Q: What does r²SCAN give for monoclinic Y6Ag4AlGa (C2/m)?
A: The transverse speed of sound in a polycrystal is 2.194 km/s and the elastic Debye temperature is 254.5 K.

Task: estimate the PET-OMat-S (machine-learned potential) result for monoclinic Cd3Zn2Se3TeS (Cm).
Answer: transverse speed of sound in a polycrystal 1.909 km/s and elastic Debye temperature 210.6 K

Task: estimate the PET-MAD-S 1.6 (machine-learned potential) result for Ba8Sn3GeP8 (P1).
Answer: transverse speed of sound in a polycrystal 2.073 km/s and elastic Debye temperature 217.5 K

Task: estimate the MACE-MPA-0 (machine-learned potential) result for tetragonal Li4Tl2ICl5 (I-42m).
Answer: transverse speed of sound in a polycrystal 1.172 km/s and elastic Debye temperature 131.6 K

Q: What does PBEsol give for AgHg2GaSeS3 (Cm)?
A: The transverse speed of sound in a polycrystal is 1.643 km/s and the elastic Debye temperature is 191.2 K.

Q: What does PBEsol give for monoclinic K5RbAu2Br4 (C2)?
A: The transverse speed of sound in a polycrystal is 1.356 km/s and the elastic Debye temperature is 135.9 K.

Q: What does PET-OMat-S (machine-learned potential) give for Sr4Ca2Pt3Li3 (P1)?
A: The transverse speed of sound in a polycrystal is 1.616 km/s and the elastic Debye temperature is 169.7 K.

Task: estimate the MACE-MPA-0 (machine-learned potential) result for Rb2MgZnAu2Te4 (C222).
Answer: transverse speed of sound in a polycrystal 0.962 km/s and elastic Debye temperature 98.00 K